Compound  Symmetry  Case  Functional  Remark  Result
rutile GeO2  P42/mnm  Cu on Ge's site, in its lowest form at each charge  HSE  the supercell may bias an open shell's anisotropy; it may have changed its form; not checked against measurements  change in defect formation energy at -2% biaxial strain in the (001) plane for charge state -2, with the Fermi level at the VBM 316 meV
α-phase Al2O3(0001) surface after hydroxylation, with an areal density of bridging OH of 15.3 nm⁻²  -  reaction O-AlMe2* + H2O → O-AlMe(OH)* + CH4 (co-reactant's ligand exchange; following O-H* + AlMe3 → O-AlMe2* + CH4; the grafted Al is bonded to one O and one OH of the surface), 1.37 nm² supercell  transition-state theory on HSE06-D3(BJ)//r²SCAN+rVV10  r2SCAN+rVV10 missed its lab check on barriers  log10[k(300 °C)/s⁻¹], starting from the adsorbed state 6.9; log10[k(400 °C)/s⁻¹], starting from the adsorbed state 7.6
aqueous cleavage of the Sn-O bond of Sn(OH)3-OGa(OH)2(H2O) (a cluster model of an oxide of In, Ga, Zn or Sn, such as IGZO or ITO) by acid hydrolysis with H3O⁺  -  reactants plus 3 explicit H2O, etchant conc. 1 M, hydrolysis route  LC-ωPBE-D3(BJ)/SMD//B3LYP-D4  this method missed its lab check; the metal has fewer neighbors than in many solids, so may react far more easily than its film; the metal may hold too few waters; ωB97M-V's barriers on metals are below measured ones; forms with a further bridge, which can be much lower, were left out  ΔG‡(25 °C, largest rise from reactants or any earlier minimum) 40.8 kJ mol⁻¹; per-bond log10 TST rate (rate in s⁻¹) for 1 M etchant at T = 25 °C 5.6
unimolecular decomposition of GeF2Br(g) to GeF2(g) and Br(g)  -  -  CCSD(T)//ωB97X-D3(BJ)  not checked against measurements  dissociation energy at 0 K 1.01 eV
PbAuY  F-43m  r2SCAN-relaxed structure  r²SCAN with spin–orbit coupling + Boltzmann transport with a constant mean free path  the same calculation in r2SCAN missed its lab check; its Fermi surface is small, so slight doping could change this greatly; it has a gap, or nearly one, in some functional, so may be no metal; the mean Hall coefficient's sign depends on the scattering that is assumed  295 K ordinary Hall coeff. (low field, − for electrons, + for holes) -36.2 ×10⁻¹⁰ m³/C
reaction 8/7 MoSi2(s) + MoCl4(g) → 3/7 Mo5Si3(s) + SiCl4(g)  -  -  optB88-vdW//rev-vdW-DF2  this method missed its lab check, putting depositions too far uphill  ΔE_el for the reaction -2.17 eV; Δ_rG at 200 °C, p_i = 1 bar for every gas -2.00 eV; Δ_rG at 300 °C, p_i = 1 bar for every gas -1.96 eV; Δ_rG at 400 °C, p_i = 1 bar for every gas -1.93 eV
gas-phase dissociative electron attachment e⁻ + (SiMe2OMe)2O → CH3Si(O)(CH3)OSi(CH3)2OCH3⁻ + CH3  -  parent molecule: 1,3-dimethoxytetramethyldisiloxane  r²SCAN-D4//ωB97X-D3(BJ)  not checked against measurements  E_th (thermochemical, 0 K) 0.37 eV
the gas-phase dissociative electron attachment e⁻ + Ti(NMe2)2(OH) → Ti(NMe2)(OH) + NMe2⁻  -  -  PBE0-D3(BJ)//ωB97X-D3(BJ)  not checked against measurements  E_th (thermochemical, 0 K) 3.04 eV